At the HSE06 level, ZrGeTe₃ [C2/m] shows a calculated energy gap of 0.0 eV.

According to r²SCAN, Cu₂GeTe₂Se [Cmc2₁] has a calculated energy gap of 0.0 eV.

According to HSE06, the potassium calcium chloride KCaCl₃ [Cmcm] has a calculated energy gap of 6.8 eV.

According to r²SCAN, GaZr6N4 [P63/mmc] has a calculated energy gap of 0.0 eV.

At the r²SCANh level, Mg16Ta7VN24 [Pm] (no spin) shows a calculated energy gap of 3.6 eV.

According to r²SCAN, AlCaNaSi₂O₇ [Cmm2] has a calculated energy gap of 5.4 eV.

At the r²SCAN level, the uranium zinc germanide UZnGe₂ [P4/mmm] shows a calculated energy gap of 0.0 eV.

At the HSE06 level, Bi14Te13S8 [R3] shows a calculated energy gap of 0.8 eV.